DFT results

Crystal	Symmetry	Theory	Result
TiO2	C2/m	r2SCAN	average distance from Ti to its 6 nearest neighbors 1.957 Å
CoAuSe2	P63/mmc	HSE06	cell volume per atom 19.8 Å³/atom